Simulation summary

1. Hf in place of one Si atom in the top plane of the Si/Ti-terminated TiSi(210) surface, axes b < c < a: BEEF-vdW on rescaled rev-vdW-DF2 geometries (remark: the same calculation in rev-vdW-DF2 missed its lab check on pure metals) reaction energy ΔE for host + Hf(s) → Hf-substituted host + Si(s) 2.66 eV, energy change on moving the impurity to this site from an equivalent site 5.0 Å below the surface -0.83 eV
2. Br on one N site 4.8 Å below the N-terminated ε-TaN(101̄1) surface: RPBE on rescaled rev-vdW-DF2 geometries (remark: the same calculation in rev-vdW-DF2 missed its lab check on pure metals) substitutional formation energy of Br on the N site, referenced to HBr(g) − ½ H₂ for Br and NH₃(g) − 3/2 H₂ for N 7.55 eV